DFT results

Formula, Space group, Method, Calculated electronic band gap [eV]
As5 Au3 In2, R3m, AM05, 0.0
CdPbS2, P4/mmm, optB88-vdW, 0.0